| Compound | Symmetry | System | Theory | Remark | ¹⁷O quadrupolar coupling constant C_Q [MHz] | Spin density integrated over the atom's Voronoi cell [electrons] |
|---|---|---|---|---|---|---|
| bixbyite indium sesquioxide | #206 | Zr_In-O_i pair, charge 0, spin 1/2, on the In site with 6 O at a mean 2.19 Å, about C1 symmetry, nucleus: O with 1 Zr at 2.08 Å, 1 O at 2.09 Å and 2 In at 2.09 to 2.19 Å, 2.09 Å from the atom with the most spin | r²SCAN on HSE06 geometries | this charge is never the stable one | -3.80 | 0.394 |